[HSE06 on r²SCAN geometries] amorphous Ga2O3, Ga atom (neighbours O at 1.83, 1.84, 1.86 and 1.86 Å; nearest metal Ga at 2.93 Å; 4.06 Å from the defect) at an O vacancy (charge +1; the missing O was bonded to 3 Ga; nearest metals Ga at 1.9 Å, Ga at 2.4 Å, Ga at 3.0 Å, Ga at 3.2 Å and Ga at 3.7 Å) (remark: a learned potential made the glass; this form is never the stable one in HSE06): Ns↑ − Ns↓ in the atom's PAW sphere = 0.002 electrons, p component of the local spin magnetization in the PAW sphere = 0.003 electrons, d-orbital spin population in the atom's PAW sphere = 0.001 electrons
[r2SCAN] amorphous Ga-Zn oxide (Ga:Zn = 1:5), O atom (neighbours Zn at 1.96 Å (which has 4 O), Zn at 1.98 Å (4 O), Zn at 1.98 Å (4 O), Zn at 2.07 Å (4 O); 2.46 Å from the defect) with the most spin in its sphere at interstitial H (charge 0; as H on metal; nearest metals Zn at 1.7 Å, Zn at 1.8 Å, Zn at 3.1 Å, Zn at 3.3 Å and Ga at 3.3 Å) (remark: a learned potential made the glass; the structure isn't a minimum in HSE06; this form is never the stable one in HSE06): Ns↑ − Ns↓ in the atom's PAW sphere = 0.004 electrons, p component of the local spin magnetization in the PAW sphere = 0.147 electrons
[LAK on r²SCAN geometries] amorphous GaZnO_x (Ga/Zn = 1/2), Zn atom (neighbours O at 1.85, 1.87 and 2.05 Å; H at 1.81 Å; nearest metal Zn at 2.91 Å; 1.81 Å from the defect) at interstitial H (charge 0; as H on metal; nearest metals Zn at 1.8 Å, Zn at 1.8 Å, Zn at 2.0 Å, Zn at 2.6 Å and Ga at 2.8 Å) (remark: a learned potential made the glass; the structure isn't a minimum in HSE06; this form is never the stable one in HSE06): Ns↑ − Ns↓ in the atom's PAW sphere = -0.007 electrons, p component of the local spin magnetization in the PAW sphere = 0.012 electrons, d-orbital spin population in the atom's PAW sphere = 0.042 electrons
[HSE06 on r²SCAN geometries] amorphous 1:2:1 indium-gallium-zinc oxide, O atom (neighbours Ga at 1.83 Å (which has 4 O), Ga at 1.85 Å (3 O), Zn at 2.04 Å (4 O); 2.93 Å from the defect) at an O vacancy (charge +1; the missing O was bonded to 1 In and 2 Ga; nearest metals Ga at 1.8 Å, Ga at 2.3 Å, In at 3.3 Å, In at 3.3 Å and Ga at 3.5 Å) (remark: a learned potential made the glass; this form is never the stable one in HSE06): Ns↑ − Ns↓ in the atom's PAW sphere = 0.005 electrons, p component of the local spin magnetization in the PAW sphere = 0.048 electrons
[HSE06 on r²SCAN geometries] amorphous 5:1:6 indium-gallium-zinc oxide, Zn atom (neighbours O at 1.87, 1.88 and 1.92 Å; nearest metal Zn at 3.03 Å; 2.02 Å from the defect) at an O vacancy (charge +1; the missing O was bonded to 1 In, 1 Ga and 2 Zn; nearest metals Ga at 1.7 Å, Zn at 1.8 Å, Zn at 2.0 Å, In at 2.6 Å and Zn at 3.3 Å) (remark: a learned potential made the glass; this form is never the stable one in HSE06): Ns↑ − Ns↓ in the atom's PAW sphere = 0.004 electrons, p component of the local spin magnetization in the PAW sphere = 0.014 electrons, d-orbital spin population in the atom's PAW sphere = 0.009 electrons
[r2SCAN] a-InGaZnO4 (cooling rate 3 K/ps), O atom (neighbours Zn at 1.97 Å (which has 4 O), In at 2.07 Å (5 O), In at 2.09 Å (5 O); 2.4 Å from the defect) at an O vacancy (charge +1; the missing O was bonded to 2 In, 1 Ga and 1 Zn; nearest metals Ga at 1.5 Å, Zn at 2.0 Å, In at 2.1 Å, In at 2.6 Å and Zn at 3.3 Å) (remark: a learned potential made the glass; this form is never the stable one in HSE06): Ns↑ − Ns↓ in the atom's PAW sphere = 0.004 electrons, p component of the local spin magnetization in the PAW sphere = 0.032 electrons
[LAK on r²SCAN geometries] amorphous InZnO_x (In/Zn = 5/1), Zn atom (neighbours O at 1.89, 1.90 and 2.12 Å; nearest metal In at 2.88 Å; 1.79 Å from the defect) at an O vacancy (charge +1; the missing O was bonded to 1 In and 2 Zn; nearest metals Zn at 1.8 Å, In at 2.0 Å, Zn at 2.3 Å, In at 3.1 Å and In at 3.6 Å) (remark: a learned potential made the glass; it may ionize in a larger cell; this form is never the stable one in HSE06): Ns↑ − Ns↓ in the atom's PAW sphere = 0.052 electrons, p component of the local spin magnetization in the PAW sphere = 0.057 electrons, d-orbital spin population in the atom's PAW sphere = 0.006 electrons
[HSE06 on r²SCAN geometries] amorphous 2:3:1 indium-gallium-zinc oxide, In atom (neighbours O at 2.12, 2.14, 2.23 and 2.36 Å; H at 2.03 Å; nearest metal Ga at 2.90 Å; 1.84 Å from the defect) at an O vacancy holding one H (charge 0; as H on metal; the missing O was bonded to 1 In and 2 Ga; nearest metals In at 1.8 Å, Ga at 1.9 Å, Ga at 2.4 Å, Zn at 2.8 Å and In at 3.0 Å) (remark: a learned potential made the glass; this form is never the stable one in HSE06): Ns↑ − Ns↓ in the atom's PAW sphere = 0.040 electrons, p component of the local spin magnetization in the PAW sphere = 0.028 electrons, d-orbital spin population in the atom's PAW sphere = 0.011 electrons
[HSE06 on r²SCAN geometries] amorphous 1:3:2 indium-gallium-zinc oxide, Ga atom (neighbours O at 1.82, 1.92 and 1.95 Å; H at 1.95 Å; nearest metal Zn at 2.70 Å; 1.69 Å from the defect) with the most spin in its sphere at an O vacancy holding one H (charge 0; as H on metal; the missing O was bonded to 2 Ga and 1 Zn; nearest metals Ga at 1.7 Å, Zn at 1.9 Å, Ga at 1.9 Å, Ga at 2.9 Å and Zn at 3.5 Å) (remark: a learned potential made the glass; this form is never the stable one in HSE06): Ns↑ − Ns↓ in the atom's PAW sphere = 0.122 electrons, p component of the local spin magnetization in the PAW sphere = 0.104 electrons, d-orbital spin population in the atom's PAW sphere = 0.010 electrons
[HSE06 on r²SCAN geometries] amorphous In-Ga oxide (In:Ga = 1:5), In atom (neighbours O at 2.10, 2.13, 2.14, 2.24 and 2.58 Å; nearest metal Ga at 3.12 Å; 3.55 Å from the defect) with the most spin in its sphere at an O vacancy holding one H (charge 0; as H on metal; the missing O was bonded to 3 Ga; nearest metals Ga at 1.7 Å, Ga at 1.8 Å, Ga at 2.2 Å, Ga at 3.4 Å and Ga at 3.5 Å) (remark: a learned potential made the glass; it may ionize in a larger cell; this form is never the stable one in HSE06): Ns↑ − Ns↓ in the atom's PAW sphere = 0.128 electrons, p component of the local spin magnetization in the PAW sphere = 0.052 electrons, d-orbital spin population in the atom's PAW sphere = 0.008 electrons
[HSE06 on r²SCAN geometries] amorphous InGaO_x (In/Ga = 2/1), O atom (neighbours Ga at 1.87 Å (which has 3 O), Ga at 2.08 Å (6 O), In at 2.19 Å (5 O), In at 2.39 Å (6 O); 2.68 Å from the defect) at an O vacancy (charge +1; the missing O was bonded to 2 In and 1 Ga; nearest metals Ga at 1.8 Å, In at 2.2 Å, In at 2.6 Å, In at 3.2 Å and In at 3.4 Å) (remark: a learned potential made the glass; it may ionize in a larger cell; this form is never the stable one in HSE06): Ns↑ − Ns↓ in the atom's PAW sphere = 0.008 electrons, p component of the local spin magnetization in the PAW sphere = 0.042 electrons
[LAK on r²SCAN geometries] amorphous In-Ga-Zn oxide (In:Ga:Zn = 1:1:2), Zn atom (neighbours O at 1.94, 1.98, 2.17 and 2.26 Å; nearest metal Ga at 2.72 Å; 2.15 Å from the defect) at an O vacancy (charge +1; the missing O was bonded to 1 In, 1 Ga and 2 Zn; nearest metals Zn at 2.2 Å, Ga at 2.3 Å, In at 2.5 Å, Zn at 2.7 Å and Zn at 2.9 Å) (remark: a learned potential made the glass; this form is never the stable one in HSE06): Ns↑ − Ns↓ in the atom's PAW sphere = 0.024 electrons, p component of the local spin magnetization in the PAW sphere = 0.027 electrons, d-orbital spin population in the atom's PAW sphere = 0.023 electrons
[HSE06 on r²SCAN geometries] amorphous 1:3:6 indium-gallium-zinc oxide, Zn atom (neighbours O at 1.95, 2.00, 2.02 and 2.10 Å; nearest metal Ga at 2.61 Å; 1.98 Å from the defect) at an O vacancy (charge +1; the missing O was bonded to 1 Ga and 3 Zn; nearest metals Ga at 1.6 Å, Zn at 2.0 Å, Zn at 2.0 Å, Zn at 2.6 Å and Zn at 3.5 Å) (remark: a learned potential made the glass; this form is never the stable one in HSE06): Ns↑ − Ns↓ in the atom's PAW sphere = -0.002 electrons, p component of the local spin magnetization in the PAW sphere = 0.000 electrons, d-orbital spin population in the atom's PAW sphere = 0.004 electrons
[r2SCAN] amorphous InGaO_x (In/Ga = 1/1), O atom (neighbours Ga at 1.87 Å (which has 4 O), In at 2.12 Å (5 O), In at 2.13 Å (4 O); 2.33 Å from the defect) at an O vacancy (charge +1; the missing O was bonded to 2 In and 1 Ga; nearest metals Ga at 1.7 Å, In at 1.9 Å, In at 2.7 Å, Ga at 3.1 Å and Ga at 3.2 Å) (remark: a learned potential made the glass; this form is never the stable one in HSE06): Ns↑ − Ns↓ in the atom's PAW sphere = 0.005 electrons, p component of the local spin magnetization in the PAW sphere = 0.062 electrons
[r2SCAN] amorphous In-Ga oxide (In:Ga = 1:2), O atom (neighbours Ga at 1.82 Å (which has 4 O), Ga at 1.83 Å (4 O), In at 2.20 Å (4 O); 3.16 Å from the defect) at an O vacancy (charge +1; the missing O was bonded to 1 In and 2 Ga; nearest metals In at 2.1 Å, Ga at 2.3 Å, Ga at 2.4 Å, In at 3.1 Å and Ga at 3.5 Å) (remark: a learned potential made the glass; this form is never the stable one in HSE06): Ns↑ − Ns↓ in the atom's PAW sphere = 0.008 electrons, p component of the local spin magnetization in the PAW sphere = 0.044 electrons
[LAK on r²SCAN geometries] amorphous InZnO_x (In/Zn = 1/3), Zn atom (neighbours O at 1.92, 1.95 and 1.98 Å; H at 1.63 Å; nearest metal Zn at 2.82 Å; 1.63 Å from the defect) at an O vacancy holding two H (charge +1; as two H on metals; the missing O was bonded to 1 In and 3 Zn; nearest metals Zn at 1.9 Å, Zn at 2.1 Å, Zn at 2.2 Å, In at 2.4 Å and Zn at 3.0 Å) (remark: a learned potential made the glass; the structure isn't a minimum in HSE06; this form is never the stable one in HSE06): Ns↑ − Ns↓ in the atom's PAW sphere = 0.006 electrons, p component of the local spin magnetization in the PAW sphere = 0.017 electrons, d-orbital spin population in the atom's PAW sphere = 0.021 electrons
[HSE06 on r²SCAN geometries] amorphous In-Ga-Zn oxide (In:Ga:Zn = 1:1:4), Ga atom (neighbours O at 1.85, 1.85 and 1.87 Å; nearest metal Zn at 3.07 Å; 1.76 Å from the defect) with the most spin in its sphere at an O vacancy (charge +1; the missing O was bonded to 1 Ga and 2 Zn; nearest metals Ga at 1.8 Å, Zn at 2.0 Å, Zn at 2.3 Å, Zn at 3.1 Å and Zn at 3.1 Å) (remark: a learned potential made the glass; this form is never the stable one in HSE06): Ns↑ − Ns↓ in the atom's PAW sphere = 0.107 electrons, p component of the local spin magnetization in the PAW sphere = 0.110 electrons, d-orbital spin population in the atom's PAW sphere = 0.008 electrons
[LAK on r²SCAN geometries] amorphous 1:4:1 indium-gallium-zinc oxide, O atom (neighbours Ga at 1.82 Å (which has 3 O), Ga at 1.85 Å (4 O), Zn at 2.10 Å (5 O); 3.15 Å from the defect) at an O vacancy (charge +1; the missing O was bonded to 3 Ga; nearest metals Ga at 1.7 Å, Ga at 1.9 Å, Ga at 2.6 Å, Zn at 3.4 Å and Ga at 3.4 Å) (remark: a learned potential made the glass; this form is never the stable one in HSE06): Ns↑ − Ns↓ in the atom's PAW sphere = 0.002 electrons, p component of the local spin magnetization in the PAW sphere = 0.070 electrons
[HSE06 on r²SCAN geometries] amorphous 10:1:1 indium-gallium-zinc oxide, Ga atom (neighbours O at 1.78, 1.80 and 1.86 Å; nearest metal Zn at 3.01 Å; 1.8 Å from the defect) at an O vacancy (charge +1; the missing O was bonded to 2 Ga and 1 Zn; nearest metals Ga at 1.8 Å, Ga at 1.9 Å, Zn at 2.1 Å, Ga at 3.2 Å and In at 3.5 Å) (remark: a learned potential made the glass; it may ionize in a larger cell; this form is never the stable one in HSE06): Ns↑ − Ns↓ in the atom's PAW sphere = 0.033 electrons, p component of the local spin magnetization in the PAW sphere = 0.051 electrons, d-orbital spin population in the atom's PAW sphere = 0.012 electrons
[LAK on r²SCAN geometries] amorphous InZnO_x (In/Zn = 1/2), In atom (neighbours O at 2.09, 2.10, 2.12, 2.15 and 2.20 Å; nearest metal Zn at 2.87 Å; 2.54 Å from the defect) at interstitial H (charge 0; as H on metal; nearest metals Zn at 2.2 Å, In at 2.5 Å, In at 2.6 Å, In at 2.9 Å and Zn at 3.0 Å) (remark: a learned potential made the glass; the structure isn't a minimum in HSE06; this form is never the stable one in HSE06): Ns↑ − Ns↓ in the atom's PAW sphere = -0.004 electrons, p component of the local spin magnetization in the PAW sphere = -0.004 electrons, d-orbital spin population in the atom's PAW sphere = 0.002 electrons
[LAK on r²SCAN geometries] amorphous 2:1:1 indium-gallium-zinc oxide, O atom (neighbours Zn at 1.94 Å (which has 4 O), Zn at 1.97 Å (4 O), In at 2.19 Å (5 O), In at 2.32 Å (6 O); 2.53 Å from the defect) at an O vacancy holding two H (charge +1; as two H on metals; the missing O was bonded to 1 In, 1 Ga and 2 Zn; nearest metals In at 1.8 Å, Zn at 2.2 Å, Zn at 2.2 Å, Ga at 2.3 Å and Zn at 3.5 Å) (remark: a learned potential made the glass; the structure isn't a minimum in HSE06; this form is never the stable one in HSE06): Ns↑ − Ns↓ in the atom's PAW sphere = 0.004 electrons, p component of the local spin magnetization in the PAW sphere = 0.135 electrons
[r2SCAN] amorphous GaZnO_x (Ga/Zn = 1/1), Ga atom (neighbours O at 1.83, 1.84, 1.85 and 1.89 Å; nearest metal Zn at 3.00 Å; 3.2 Å from the defect) at interstitial H (charge 0; as H on metal; nearest metals Zn at 1.7 Å, Zn at 1.8 Å, Ga at 3.2 Å, Ga at 3.3 Å and Ga at 3.3 Å) (remark: a learned potential made the glass; the structure isn't a minimum in HSE06; this form is never the stable one in HSE06): Ns↑ − Ns↓ in the atom's PAW sphere = -0.001 electrons, p component of the local spin magnetization in the PAW sphere = -0.002 electrons, d-orbital spin population in the atom's PAW sphere = 0.002 electrons
[r2SCAN] amorphous GaZnO_x (Ga/Zn = 2/1), Ga atom (neighbours O at 1.81, 1.87 and 1.93 Å; nearest metal Zn at 3.01 Å; 1.92 Å from the defect) with the most spin in its sphere at an O vacancy (charge +1; the missing O was bonded to 2 Ga and 1 Zn; nearest metals Zn at 1.9 Å, Ga at 1.9 Å, Ga at 2.5 Å, Ga at 3.1 Å and Ga at 3.2 Å) (remark: a learned potential made the glass; this form is never the stable one in HSE06): Ns↑ − Ns↓ in the atom's PAW sphere = 0.092 electrons, p component of the local spin magnetization in the PAW sphere = 0.094 electrons, d-orbital spin population in the atom's PAW sphere = 0.008 electrons
[HSE06 on r²SCAN geometries] amorphous 5:1:3 indium-gallium-zinc oxide, O atom (neighbours Ga at 1.86 Å (which has 5 O), Zn at 2.01 Å (4 O), In at 2.19 Å (6 O), In at 2.52 Å (6 O); 2.33 Å from the defect) at interstitial H (charge 0; as H on metal; nearest metals Zn at 1.8 Å, In at 2.0 Å, In at 2.7 Å, Zn at 2.9 Å and Zn at 3.6 Å) (remark: a learned potential made the glass; the structure isn't a minimum in HSE06; this form is never the stable one in HSE06): Ns↑ − Ns↓ in the atom's PAW sphere = 0.004 electrons, p component of the local spin magnetization in the PAW sphere = 0.085 electrons
[r2SCAN] amorphous InGaO_x (In/Ga = 3/1), In atom (neighbours O at 2.10, 2.14, 2.16, 2.20, 2.38 and 2.47 Å; nearest metal In at 3.17 Å; 4.55 Å from the defect) at an O vacancy (charge +1; the missing O was bonded to 1 In and 2 Ga; nearest metals Ga at 1.7 Å, In at 2.1 Å, Ga at 2.4 Å, Ga at 2.7 Å and Ga at 3.5 Å) (remark: a learned potential made the glass; this form is never the stable one in HSE06): Ns↑ − Ns↓ in the atom's PAW sphere = 0.003 electrons, p component of the local spin magnetization in the PAW sphere = 0.001 electrons, d-orbital spin population in the atom's PAW sphere = 0.001 electrons
[r2SCAN] amorphous In-Ga-Zn oxide (In:Ga:Zn = 3:1:2), In atom (neighbours O at 2.14, 2.16, 2.18, 2.30, 2.39 and 2.54 Å; nearest metal In at 3.04 Å; 4.88 Å from the defect) at an O vacancy (charge +1; the missing O was bonded to 3 In and 1 Ga; nearest metals In at 2.0 Å, In at 2.2 Å, In at 2.3 Å, Ga at 2.9 Å and Zn at 3.2 Å) (remark: a learned potential made the glass; this form is never the stable one in HSE06): Ns↑ − Ns↓ in the atom's PAW sphere = 0.002 electrons, p component of the local spin magnetization in the PAW sphere = 0.000 electrons, d-orbital spin population in the atom's PAW sphere = 0.000 electrons
[HSE06 on r²SCAN geometries] amorphous In-Ga-Zn oxide (In:Ga:Zn = 2:1:2), Zn atom (neighbours O at 2.03, 2.05, 2.06 and 2.09 Å; nearest metal In at 2.97 Å; 2.15 Å from the defect) at an O vacancy (charge +1; the missing O was bonded to 2 Ga and 1 Zn; nearest metals Ga at 1.6 Å, Zn at 2.2 Å, Ga at 2.7 Å, Zn at 2.9 Å and Ga at 3.4 Å) (remark: a learned potential made the glass; this form is never the stable one in HSE06): Ns↑ − Ns↓ in the atom's PAW sphere = 0.011 electrons, p component of the local spin magnetization in the PAW sphere = 0.014 electrons, d-orbital spin population in the atom's PAW sphere = 0.011 electrons
[LAK on r²SCAN geometries] amorphous GaZnO_x (Ga/Zn = 5/1), H atom (nearest O at 0.989 and 2.92 Å; its O has Ga at 1.90 Å (which has 5 O), Ga at 1.96 Å (4 O)) at an O vacancy holding two H (charge +1; as one H on metal and a hydroxyl; the missing O was bonded to 3 Ga; nearest metals Ga at 1.8 Å, Ga at 1.9 Å, Ga at 2.3 Å, Zn at 2.8 Å and Ga at 3.0 Å) (remark: a learned potential made the glass; this form is never the stable one in HSE06): Ns↑ − Ns↓ in the atom's PAW sphere = -0.004 electrons
[LAK on r²SCAN geometries] amorphous In-Zn oxide (In:Zn = 1:1), In atom (neighbours O at 2.07, 2.11, 2.12, 2.17 and 2.32 Å; nearest metal Zn at 3.05 Å; 4.99 Å from the defect) at an O vacancy (charge +1; the missing O was bonded to 2 In and 1 Zn; nearest metals In at 2.0 Å, Zn at 2.1 Å, In at 2.2 Å, In at 3.1 Å and In at 3.3 Å) (remark: a learned potential made the glass; it may ionize in a larger cell; this form is never the stable one in HSE06): Ns↑ − Ns↓ in the atom's PAW sphere = 0.002 electrons, p component of the local spin magnetization in the PAW sphere = 0.001 electrons, d-orbital spin population in the atom's PAW sphere = 0.001 electrons